cubic GaAs, Li interstitial defect, q = +1 by r2SCAN => d(Li–As) for the 4 closest As atoms 2.50 Å, Li–As stretching force constant for the 4 nearest As neighbors 2.1 eV/Å², d(Li–Ga) for the 6 closest Ga atoms 2.89 Å, Li–Ga stretching force constant for the 6 nearest Ga neighbors 0.9 eV/Å²